## hexagonal ZrNbMoN3 (space group P6_322, hexagonal)
HISS results
computed band-gap energy: 0.00 eV

## tetragonal NaAgTe (space group P4/nmm, tetragonal)
BEEF-vdW results
volume per atom: 26.7 Å3/atom